Within r2SCAN+rVV10 with HSE06 band edges, monolayer W₀.₂₅Mo₀.₇₅S₂ stacked on monolayer SnSe₂ (remark: this method failed a lab check: barrier for holes) is found to have a hole barrier from the lower sheet into the upper of -0.351 eV.
Within r2SCAN+rVV10 with HSE06 band edges, monolayer HfS₂ stacked on monolayer MoTe₂ (remark: this method failed a lab check: barrier for holes) is found to have a hole barrier from the lower sheet into the upper of 1.684 eV.
monolayer antimonene stacked on monolayer PtTe₂ was studied in r2SCAN+rVV10 with HSE06 band edges (remark: this method failed a lab check: barrier for holes), where its hole barrier from the lower sheet into the upper equals 0.411 eV.
Within r2SCAN+rVV10 with HSE06 band edges, Mo0.5W0.5S2 on MoSe2 (remark: this method failed a lab check: barrier for holes) is found to have a hole barrier from the lower sheet into the upper of 0.473 eV.
monolayer MoSTe stacked on monolayer MoSeS was studied in r2SCAN+rVV10 with HSE06 band edges (remark: this method failed a lab check: barrier for holes), where its hole barrier from the lower sheet into the upper equals -1.437 eV.
PtSeTe on SnS was studied in r2SCAN+rVV10 with HSE06 band edges (remark: this method failed a lab check: barrier for holes), where its hole barrier from the lower sheet into the upper equals -0.329 eV.
Within r2SCAN+rVV10 with HSE06 band edges, WTeS on WTeSe (remark: this method failed a lab check: barrier for holes) is found to have a hole barrier from the lower sheet into the upper of 0.601 eV.
Mo0.75W0.25Te2 on MoTeSe was studied in r2SCAN+rVV10 with HSE06 band edges (remark: this method failed a lab check: barrier for holes), where its hole barrier from the lower sheet into the upper equals -0.694 eV.